Simulation summary

formula	space group	case	method	result
marcasite-type RuTe2	Pnnm	+1.2% uniaxial strain along [100]	TPSS	strain energy 1.314 meV per atom; σ (uniaxial, tension positive) 1.517 GPa
quartz (silicon(IV) oxide)	P3_221, No. 154	biaxially strained by +2% in the (0001) plane	DFT (PBEsol)	strain energy 1.618 meV per atom; average in-plane stress (tensile positive) 1.380 GPa